Simulation summary

## Mn₃AlC (space group Pm3̄m)
r²SCAN results
elastic constant (C11): 263 GPa
elastic constant (C12): 44.9 GPa
elastic constant (C44): 62.2 GPa

## Sr₈Fe₂Ru₂O₁₃ (space group C2/m)
r2SCAN+U results
elastic constant (C44): 61.4 GPa
elastic constant (C55): 51.0 GPa
elastic constant (C66): 57.2 GPa
elastic constant (C15): 6.8 GPa
elastic constant (C25): 13.8 GPa
elastic constant (C35): 19.2 GPa

## SrLaIr₂Ge₄ (space group Amm2)
r²SCAN results
elastic constant (C11): 151 GPa
elastic constant (C12): 65.1 GPa
elastic constant (C13): 92.8 GPa
elastic constant (C22): 149 GPa
elastic constant (C23): 66.4 GPa
elastic constant (C33): 186 GPa

## CaV4O6 (space group P21/m)
r2SCAN+U results
elastic constant (C11): 302 GPa
elastic constant (C12): 108 GPa
elastic constant (C13): 137 GPa
elastic constant (C22): 273 GPa
elastic constant (C23): 122 GPa
elastic constant (C33): 266 GPa

## La5Sn2Si (space group Pbam)
r²SCAN results
elastic constant (C11): 59.9 GPa
elastic constant (C12): 29.6 GPa
elastic constant (C13): 43.4 GPa
elastic constant (C22): 80.5 GPa
elastic constant (C23): 36.1 GPa
elastic constant (C33): 83.2 GPa

## Ba₂MgRh₄Sn₃ (space group P4̄m2)
r²SCAN results
elastic constant (C11): 126 GPa
elastic constant (C12): 57.3 GPa
elastic constant (C13): 72.7 GPa
elastic constant (C33): 113 GPa
elastic constant (C44): 33.8 GPa
elastic constant (C66): 36.7 GPa

## MoAs2 (space group C2/m)
r²SCAN results
elastic constant (C11): 322 GPa
elastic constant (C12): 68.6 GPa
elastic constant (C13): 86.0 GPa
elastic constant (C22): 239 GPa
elastic constant (C23): 95.0 GPa
elastic constant (C33): 296 GPa

## Y₃Mg₃PtAl₂ (space group P6̄2m)
r²SCAN results
elastic constant (C11): 111 GPa
elastic constant (C12): 33.6 GPa
elastic constant (C13): 57.1 GPa
elastic constant (C33): 91.8 GPa
elastic constant (C44): 59.4 GPa

## YVSe2S2 (space group P-1)
r2SCAN+rVV10 results
elastic constant (C45): 1.1 GPa
elastic constant (C46): -2.4 GPa
elastic constant (C56): 0.5 GPa

## YNi4Cu8 (space group I4/mmm)
r²SCAN results
elastic constant (C11): 282 GPa
elastic constant (C12): 74.7 GPa
elastic constant (C13): 112 GPa
elastic constant (C33): 244 GPa
elastic constant (C44): 53.5 GPa
elastic constant (C66): 36.6 GPa

## Ta₄Rh₅ (space group I4/mmm)
r²SCAN results
remark: elastically unstable
elastic constant (C11): 177 GPa
elastic constant (C12): 397 GPa
elastic constant (C13): 217 GPa
elastic constant (C33): 316 GPa
elastic constant (C44): 153 GPa
elastic constant (C66): 102 GPa

## Mg₂MnTeO₆ (space group R3)
r2SCAN+U results
elastic constant (C11): 266 GPa
elastic constant (C12): 115 GPa
elastic constant (C13): 85.9 GPa
elastic constant (C33): 244 GPa
elastic constant (C44): 62.0 GPa
elastic constant (C14): 14.2 GPa

## C₃H₂AgN₃O₃ (space group P2₁/c)
r2SCAN+rVV10 results
elastic constant (C11): 34.8 GPa
elastic constant (C12): 23.0 GPa
elastic constant (C13): 30.6 GPa
elastic constant (C22): 96.7 GPa
elastic constant (C23): 44.0 GPa
elastic constant (C33): 61.1 GPa

## Ca3Ni2Pd7 (space group R-3m)
r²SCAN results
elastic constant (C11): 173 GPa
elastic constant (C12): 81.7 GPa
elastic constant (C13): 74.7 GPa
elastic constant (C33): 191 GPa
elastic constant (C44): 37.9 GPa
elastic constant (C14): 12.4 GPa

## Ca₁₃Y₆F₄₃ (space group R3)
r²SCAN results
elastic constant (C15): -7.5 GPa

## Ni2RhGe (space group Fmmm)
r²SCAN results
elastic constant (C11): 290 GPa
elastic constant (C12): 199 GPa
elastic constant (C13): 162 GPa
elastic constant (C22): 294 GPa
elastic constant (C23): 157 GPa
elastic constant (C33): 312 GPa